First-principles data

GFN1-xTB (tight binding) gives As substituting for Si (next to 3 C and 1 Si) in Ge3Si3C2 (R3m) (1 in 12) a N(E) within ~0.4 eV of E_F of 0.117 states/eV per atom.
LAK predicts that a titanium-for-scandium substitution (TiSc) in cubic perovskite ScRh₃B (25% Ti substitution) has a N(E) within ~0.4 eV of E_F of 0.463 states/eV per atom.
DFT (LDA) predicts that cubic ZrN has a N(E) within ~0.4 eV of E_F of 0.317 states/eV per atom.
DFT (LDA) predicts that W₃GeSi₅ (Fmm2) has a N(E) within ~0.4 eV of E_F of 0.153 states/eV per atom.
DFT-PBEsol gives a zirconium-for-titanium substitution (ZrTi) (site 1 of 4) in Ti₂SiGe (P2₁/m) (sublattice concentration 1/16) a N(E) within ~0.4 eV of E_F of 0.448 states/eV per atom.
DFT (LDA) gives a sulfur-for-nitrogen substitution (SN) (5-fold site) in Ta₄N₅ (I4/m) (sublattice concentration 1/20) a N(E) within ~0.4 eV of E_F of 0.216 states/eV per atom.
DFT-PBE predicts that Sb substituting for Ir in IrS2 (Pa-3) (25% Sb) has a N(E) within ~0.4 eV of E_F of 0.521 states/eV per atom.
DFT-PBEsol gives a zirconium-for-hafnium substitution (ZrHf) in HfNbC₂ (P4/mmm) (sublattice concentration 1/8) a N(E) within ~0.4 eV of E_F of 0.280 states/eV per atom.